When Cr replacing Al (Cr(Al)) in PtAl2 (platinum dialuminide) (Fm-3m, #225) is calculated with DFT-r2SCAN, the Bader charge of Cr is 0.89 e, the magnetic moment of Cr is 3.43 μB, the relaxation volume is 1.2 Å³, the shortest Cr-Pt distance is 2.59 Å and the shortest Cr-Al distance is 2.96 Å.
When Cr migration by the interstitial mechanism in ZrN (Fm-3m) is calculated with DFT-r2SCAN, the Bader charge of Cr (at the transition state) is 0.23 e, the magnetic moment of Cr (at the transition state) is 0 μB, the relaxation volume (at the transition state) is 18.3 Å³, the shortest Cr-N distance (at the transition state) is 1.87 Å and the shortest Cr-Zr distance (at the transition state) is 2.02 Å.
When Cr migration by the interstitial mechanism in TaN (P-62m) is calculated with DFT-r2SCAN, the Bader charge of Cr (at the transition state) is 0.14 e, the magnetic moment of Cr (at the transition state) is 0.11 μB, the relaxation volume (at the transition state) is 14.3 Å³, the shortest Cr-N distance (at the transition state) is 1.86 Å and the shortest Cr-Ta distance (at the transition state) is 2.04 Å.
When Cr replacing Ti (Cr(Ti)) in TiAl3 (titanium trialuminide) (I4/mmm, #139) is calculated with DFT-r2SCAN, the Bader charge of Cr is -0.12 e, the magnetic moment of Cr is 2.48 μB, the relaxation volume is -4.0 Å³ and the shortest Cr-Al distance is 2.67 Å.
We ran DFT-r2SCAN on brittle cleavage along a (111) sheet of Cr solutes occupying Ir lattice sites in Ir (iridium) (Fm-3m, #225) (Γ_Cr = 3.91 nm⁻² (1 per 4 primitive 2D cells), cell charge q = 0, cut between atomic planes spaced by 2.22 Å, post-cleavage state with Cr on the geometry-optimized surface) (remark: r2SCAN probably overstates the clean faces' magnetism) and found that its Bader charge of Cr is 1.06 e, its shortest Cr-Ir distance is 2.719 Å, its height of Cr above the outermost host atom is 0.09 Å and its magnetic moment of Cr is 2.90 μB.